Computed values

Calculations on the Mg-Y-Sc compound MgY$_{2}$Sc [P4/mmm] with PET-MAD-S 1.6 (machine-learned potential) yield a volume per atom of 29 Å3/atom.

With r2SCAN meta-GGA, we obtain for the (111) surface of lanthanum indium nitride La$_{6}$In$_{2}$N [Fm$\bar{3}$m] (17.5 Å thick film) a density of states within about 0.2 eV of the Fermi energy of 0.970 states/eV per atom.

Calculations on the (10-10) surface of KCuCl2 [R-3m] (9.8 Å film) with HISS yield a conduction band minimum below the vacuum level of 2.8 eV.

Calculations on a neutral Au-on-Zr antisite in Mg-Zr-Au compound MgZrAu$_{6}$ [C2/m] (32 atoms/cell) with HSE06 hybrid DFT yield a density of states within about 0.4 eV of the Fermi energy of 0.303 states/eV per atom.

Calculations on a neutral Zn-on-Au antisite (site 2 of 6) in Sr-Au-Zn compound SrAu$_{10}$Zn$_{2}$ [P$\bar{1}$] (26 atoms/cell) with DFT-LDA yield a density of states within about 0.4 eV of the Fermi energy of 0.278 states/eV per atom.

Calculations on As substituting for S (site 3 of 5) in NaPS3 [P21/m] (1 in 24) with HSE06 hybrid DFT yield a computed maximum bandgap in the neighbourhood of the Fermi energy of 1.719 eV, a computed energy of the lowest unoccupied state relative to the highest occupied state of 1.719 eV, a total magnetic moment per cell of 1 Bohr magnetons and a maximum spin magnetic moment on a single atom of 0.347 Bohr magnetons.

Calculations on a (11-20) film of Sr-Ca-Rh-Ga compound SrCaRhGa (thickness t ≈ 11 Å (ordered-cell indices)) with BEEF-vdW yield a density of states within about 0.2 eV of the Fermi energy of 0.670 states/eV per atom.

Calculations on a neutral Li-on-Cr antisite in sodium lithium chromium oxide NaLi$_{2}$CrO$_{4}$ [I$\bar{4}$2m] (32 atoms/cell) with HSE06 hybrid DFT yield a computed energy of the lowest unoccupied state relative to the highest occupied state of 1.251 eV, a total magnetic moment per cell of 3 Bohr magnetons and a maximum spin magnetic moment on a single atom of 0.939 Bohr magnetons.

Calculations on a neutral Pt monovacancy (site 4 of 4) in Hf-Mn-Pt compound HfMn$_{2}$Pt$_{9}$ [P4/mmm] (24 atoms/cell) with HSE06 hybrid DFT yield a density of states within about 0.4 eV of the Fermi energy of 0.458 states/eV per atom, a spin polarization P close to the Fermi level of 7.46 %, a total magnetic moment per cell of 20.88 Bohr magnetons and a maximum spin magnetic moment on a single atom of 4.402 Bohr magnetons.

Calculations on the Ag$_{2}$HgGeSe$_{4}$(100) surface [I$\bar{4}$2m] (5.9 Å thick film) with vdW-DF-C09 yield an ionization potential of 5.4 eV.

Calculations on a neutral F interstitial in ordered HfPtSe$_{2.5}$Te$_{1.5}$ [Pm] (24 atoms/cell) with MS1 yield a density of states within about 0.4 eV of the Fermi energy of 0.199 states/eV per atom.

Calculations on the (001) surface of Ba-Sr-Ca compound Ba$_{2}$Sr$_{6}$Ca [C2/m] (11.9 Å thick film) with r2SCAN meta-GGA yield an E$_{surf}$ of 0.4 J m-2.